Computed values

Task: estimate the DFT-PBE result for monoclinic Ca$_2$YNbO$_6$ (space group P2$_1$/c).
Answer: magnetic moment per atom 0.0 μB per atom

Task: estimate the DFT (r2SCAN) result for NaTl-type LiGa.
Answer: magnetic moment per atom 0.0 μB per atom

Task: estimate the DFT (r2SCAN) result for hexagonal Ca$_5$Bi$_3$Cl (space group P6$_3$/mcm).
Answer: magnetic moment per atom 0.0 μB per atom

Task: estimate the DFT (r2SCAN) result for Ba3In2S5Cl2 (space group Amm2).
Answer: magnetic moment per atom 0.0 μB per atom

Task: estimate the DFT (r2SCAN) result for rhombohedral Li$_7$SbO$_6$ (space group R3).
Answer: magnetic moment per atom 0.0 μB per atom

Q: What does DFT (r2SCAN) give for NaRe2O6 (space group P4/mmm)?
A: The magnetic moment per atom is 0.0 μB per atom.

Q: What does r²SCAN+rVV10 give for cubic NaWO$_3$ (space group Pm-3m)?
A: The magnetic moment per atom is 0.0 μB per atom.

Task: estimate the r²SCAN+U result for tetragonal TlVF$_4$ (space group P4/mbm) (remark: the magnetic order is undecided).
Answer: magnetic moment per atom 0.3 μB per atom

Task: estimate the DFT (r2SCAN) result for trigonal MgFeInS$_4$ (space group P3m1).
Answer: magnetic moment per atom 0.0 μB per atom

Task: estimate the r²SCAN+D4 result for monoclinic H$_2$SiO (space group P2$_1$/m).
Answer: magnetic moment per atom 0.0 μB per atom

Q: What does DFT-PBE give for tetragonal Cs$_4$PbMnSe$_4$ (space group I-4)?
A: The magnetic moment per atom is 0.0 μB per atom.

Q: What does r²SCAN+rVV10 give for Cs3BiBr6 (space group Fm-3m)?
A: The magnetic moment per atom is 0.0 μB per atom.

Q: What does r²SCAN+rVV10 give for triclinic Rb$_3$As$_7$ (space group P1)?
A: The magnetic moment per atom is 0.0 μB per atom.

Task: estimate the r²SCAN+rVV10 result for rhombohedral Na$_4$CuF$_5$ (space group R-3m).
Answer: magnetic moment per atom 0.0 μB per atom

Task: estimate the r²SCANh result for hollandite TiO$_2$.
Answer: magnetic moment per atom 0.0 μB per atom

Q: What does DFT (r2SCAN) give for tetragonal MgFeF$_6$ (space group P4$_2$nm)?
A: The magnetic moment per atom is 0.0 μB per atom.

Task: estimate the r²SCAN+rVV10 result for Y2SnSe5 (space group P21/m).
Answer: magnetic moment per atom 0.0 μB per atom

Task: estimate the DFT (r2SCAN) result for tetragonal Mg$_2$Zr$_5$Pt (space group I4/mcm) (remark: the magnetic order is undecided).
Answer: magnetic moment per atom 0.0 μB per atom

Q: What does r²SCAN+rVV10 give for monoclinic Cu$_2$GeTe$_3$ (space group Cc)?
A: The magnetic moment per atom is 0.0 μB per atom.

Task: estimate the DFT (r2SCAN) result for rhombohedral Ni$_3$N (space group R-3c).
Answer: magnetic moment per atom 0.0 μB per atom

Task: estimate the hybrid DFT (HSE06) result for rhombohedral LaAuO$_2$ (space group R-3m).
Answer: magnetic moment per atom 0.0 μB per atom

Q: What does DFT (r2SCAN) give for rhombohedral ScMg$_2$Ni$_6$B$_2$P (space group R-3m)?
A: The magnetic moment per atom is 0.0 μB per atom.

Q: What does DFT-PBE give for LiCuS (space group F-43m)?
A: The magnetic moment per atom is 0.0 μB per atom.

Task: estimate the DFT (r2SCAN) result for orthorhombic Fe$_3$Al$_2$B$_2$ (space group Cmmm) (remark: the magnetic order is undecided).
Answer: magnetic moment per atom 0.0 μB per atom

Q: What does DFT (r2SCAN) give for tetragonal Ba$_3$Bi$_2$O$_7$ (space group I4/mmm)?
A: The magnetic moment per atom is 0.0 μB per atom.

Task: estimate the r²SCANh result for rhombohedral AgPa(BO$_3$)$_2$ (space group R-3).
Answer: magnetic moment per atom 0.0 μB per atom

Q: What does r²SCAN+U give for orthorhombic La$_2$FeO$_5$ (space group Cmc2$_1$) (remark: the magnetic order is undecided)?
A: The magnetic moment per atom is 0.5 μB per atom.

Task: estimate the DFT (r2SCAN) result for Li9MoTc7O32 (space group Amm2).
Answer: magnetic moment per atom 0.0 μB per atom

Q: What does DFT (r2SCAN) give for RaMg2As2 (space group P-3m1)?
A: The magnetic moment per atom is 0.0 μB per atom.

Q: What does r²SCAN+U give for tetragonal CrBrF$_2$ (space group I4$_1$/amd)?
A: The magnetic moment per atom is 0.0 μB per atom.

Task: estimate the DFT-PBE result for orthorhombic perovskite CsEuBr3 (space group Pnma).
Answer: magnetic moment per atom 1.4 μB per atom

Q: What does DFT (r2SCAN) give for Li4PbS3 (space group R-3m)?
A: The magnetic moment per atom is 0.0 μB per atom.